Simulation summary

r²SCAN+SOC predicts that UOS (uranium oxysulfide) (#129) has a largest atomic spin magnetic moment of 1.893 μB and a magnitude of the largest atomic orbital magnetic moment of 1.190 μB. Experiment gives UOS (P4/nmm) an ordered moment of 2 μB (PbFCl type, for U).

r²SCAN+D3(BJ)-ATM gives the (11-20) face of MgCdSeTe (#160) (11.0 Å film) an ionisation energy of 5.7 eV.

HISS gives a (010)-oriented film of AgInTiS3 (about 8 Å thick (on the ordered crystal's own axes), with Hg for the outermost In) a theoretical E_gap of 0.0 eV.

HSE06 hybrid DFT predicts that neutral Ru on the W site (Ru_W) in WRu3Ge4 (#146) (32-atom cell) has a D(E) averaged from about 0.4 eV below to about 0.4 eV above EF of 0.384 states/eV per atom.